## cubic MgLaScCd (F-43m), +2% uniaxial strain along [100], other dimensions held
r2SCAN results
lowest optical phonon frequency at Γ (imaginary shown as negative): 89.05 1/cm

## rhombohedral SrZnAsI (R-3m)
PET-OMat-S+D3(BJ) (machine-learned potential) results
lowest optical phonon frequency at Γ (imaginary shown as negative): 28.07 1/cm

## rhombohedral MgHg3ZnTe5 (R3m), +1.2% uniaxial strain along [11-20]
MACE-MPA-0 (machine-learned potential) results
lowest optical phonon frequency at Γ (imaginary shown as negative): 18.92 1/cm

## rhombohedral Ge3H12GaN (R3m)
r²SCAN+D3(BJ) results
lowest optical phonon frequency at Γ (imaginary shown as negative): -57.81 1/cm

## tetragonal YC2, -2% biaxial strain in the (001) plane
HISS results
lowest optical phonon frequency at Γ (imaginary shown as negative): 374.1 1/cm

## tetragonal YScIn2N4 (I4/mmm), at 16 GPa
PET-OMat-S+D3(BJ) (machine-learned potential) results
lowest optical phonon frequency at Γ (imaginary shown as negative): 126.7 1/cm

## orthorhombic TaWCN (Pmm2)
PET-OMat-S (machine-learned potential) results
lowest optical phonon frequency at Γ (imaginary shown as negative): 171.3 1/cm

## Zr4AgGa (I422)
HSE06 results
lowest optical phonon frequency at Γ (imaginary shown as negative): 105.5 1/cm

## tetragonal Nb4Mo (I4/m), -1% biaxial strain in the (001) plane
r2SCAN results
lowest optical phonon frequency at Γ (imaginary shown as negative): 161.7 1/cm

## rhombohedral BaPtZnIn (R3m), -0.75% uniaxial strain along [0001]
r2SCAN results
lowest optical phonon frequency at Γ (imaginary shown as negative): 61.23 1/cm

## NiCu3 (Pm-3m)
MACE-MPA-0 (machine-learned potential) results
lowest optical phonon frequency at Γ (imaginary shown as negative): 165.6 1/cm

## monoclinic NaScAs2O7 (C2)
PBEsol results
lowest optical phonon frequency at Γ (imaginary shown as negative): 30.75 1/cm
direction-averaged optical dielectric constant: 3.400
n_avg (long-wavelength limit, mean over directions): 1.844

## tetragonal BeGeN2 (I-42d), +0.8% biaxial strain in the (100) plane
PBEsol results
lowest optical phonon frequency at Γ (imaginary shown as negative): 253.3 1/cm
mean κ_lat (T = 300 K): 76.45 W/(m K)
lattice thermal conductivity perpendicular to the c axis at room temperature: 72.20 W/(m K)
c-axis lattice thermal conductivity at room temperature: 84.95 W/(m K)
average κL at room temperature (isotopically pure): 93.81 W/(m K)

## tetragonal Be2SnSiAs4 (I-4), -0.8% biaxial strain in the (110) plane
PBEsol results
lowest optical phonon frequency at Γ (imaginary shown as negative): 89.18 1/cm

## NbPtGe (P21/m)
HSE06 results
lowest optical phonon frequency at Γ (imaginary shown as negative): 88.36 1/cm

## ZrSnPtS6 (Cm)
r²SCAN+D3(BJ) results
lowest optical phonon frequency at Γ (imaginary shown as negative): 60.13 1/cm

## tetragonal La2PdZnAs2O2 (P-4m2)
HSE06 results
lowest optical phonon frequency at Γ (imaginary shown as negative): 59.45 1/cm

## trigonal Y3PTe2 (P-3m1)
PBEsol results
lowest optical phonon frequency at Γ (imaginary shown as negative): 88.02 1/cm
e-ph resistivity at room temperature (I ∥ ab): 32.34 μΩ-cm
phonon-limited electrical resistivity ρc at room temperature: 36.68 μΩ-cm
e-ph coupling constant: 0.365
average distance an electron travels between collisions at room temperature: 6.093 nm

## rhombohedral InGa4Al3N8 (R3m)
r2SCAN results
lowest optical phonon frequency at Γ (imaginary shown as negative): 55.71 1/cm
mean κ_lat (T = 300 K): 77.57 W/(m K)
lattice thermal conductivity perpendicular to the c axis at room temperature: 101.3 W/(m K)
c-axis lattice thermal conductivity at room temperature: 30.00 W/(m K)
average κL at room temperature (isotopically pure): 84.49 W/(m K)

## stannite Cu2ZnGeSe4, +3.6% shear strain between [001] and [100]
CHGNet 0.3.0+D3(BJ) (machine-learned potential) results
lowest optical phonon frequency at Γ (imaginary shown as negative): 25.52 1/cm

## rhombohedral TiTaW2Mo4 (R-3m)
PBEsol results
lowest optical phonon frequency at Γ (imaginary shown as negative): 126.9 1/cm
e-ph resistivity at room temperature (I ∥ ab): 5.089 μΩ-cm
phonon-limited electrical resistivity ρc at room temperature: 4.927 μΩ-cm
e-ph coupling constant: 0.248
average distance an electron travels between collisions at room temperature: 15.67 nm

## orthorhombic CoAu2CuSn2 (Immm), +0.75% uniaxial strain along [100]
PBEsol results
remark: not the ground state
lowest optical phonon frequency at Γ (imaginary shown as negative): 55.19 1/cm

## Mg4Al (I4/m)
r2SCAN results
lowest optical phonon frequency at Γ (imaginary shown as negative): 158.6 1/cm

## Ge3SnC4 (Pm)
PBEsol results
lowest optical phonon frequency at Γ (imaginary shown as negative): 64.39 1/cm